First-principles data

monoclinic zirconium oxide (P2_1/c), (Mg(Zr) + C(O)) complex, charge +1, spin 1/2, on the O site with 3 Zr at a mean 2.09 Å, about C1 symmetry, nucleus: Zr with 7 O at 2.05 to 2.30 Å, 3.0 Å from the atom with the most spin by HSE06 hybrid DFT (remark: this charge is never the stable one; the isotropic part is numerically unsure by about 3 MHz; the isotropic part lacks core polarization) → ⁹¹Zr isotropic hyperfine coupling constant -25.9 MHz